Simulation summary

formula	space group	case	method	frequency at which the normalised accumulated lattice thermal conductivity for 100 nm crystallites reaches 50% [cm^-1]	frequency at which the normalised accumulated lattice thermal conductivity for 100 nm crystallites reaches 90% [cm^-1]
Ba2SnTe2S2	#11	T = 300 K	r2SCAN+rVV10	32	108
SrLaNiRuO6	#7	T = 600 K	r2SCAN+U	61	221
Ca5MgTe6	#12	T = 300 K	r2SCAN+rVV10	58	100
BaMnO2Se	#63	T = 300 K	r²SCAN	92	315
Ge2S3	#62	T = 600 K	r2SCAN+rVV10	72	151
Ba3AlAs3	#64	T = 600 K	r2SCAN+rVV10	31	80
MgNi4O8	#166	T = 600 K	r2SCAN+U	143	337
Ba9Ge4O	#87	T = 300 K	r²SCAN	26	98
Ca2Zr7O16	#148	T = 300 K	r²SCAN	89	214
Ba2Cu3O5	#65	T = 300 K	r²SCAN	85	251
CuAs2O6	C2/m	at 600 K	r²SCAN	109	386
ordered Mg0.5Zn0.5O	#156	T = 600 K	r²SCAN	134	405
Ta2FePtSn2	#122	T = 300 K	r²SCAN	71	140
Ba4Sn3O10	#139	T = 600 K	r²SCAN	81	309
ordered CdSe0.25S0.75	#160	T = 300 K	r2SCAN+rVV10	44	108
Sr2Ta2O7	C2/m	at 300 K	r²SCAN	53	273